[r2SCAN] HfSnS4 in Imma, (110) surface, 10.2 Å film: VBM depth below vacuum = 6.46 eV
[PBE] (110) NbSi4Ti surface in F222, 6.2 Å film: E_vac − EF = 4.18 eV